Calculations on Pt substituting for Si in Mg2SiO4 (Fd-3m) (1 in 8) with r2SCAN+rVV10 yield an energy of substitution of 11.4 eV.

With DFT-LDA, we obtain for a neutral Sb-on-As antisite (site 5 of 6) in In8PAs6Sb (Cm) (32-atom cell, from the pure elements) (remark: doubtful: it includes the strain energy of another functional's geometry) a defect formation enthalpy ΔH<sub>f</sub> of 0.2 eV.

Calculations on a P substitutional on In (P<sub>In</sub>) in wolframite InNbO<sub>4</sub> (sublattice concentration 1/4) with r²SCAN yield an energy of substitution of 2.2 eV.

With GGA-PBEsol, we obtain for a neutral Nb vacancy (V<sub>Nb</sub>) (site 1 of 2) in ordered Ta<sub>0.25</sub>Nb<sub>0.75</sub>Mo (Pmmm) (32-atom host supercell) a density of states N(E) averaged over approximately E<sub>F</sub> ± 0.4 eV of 0.790 states/eV per atom.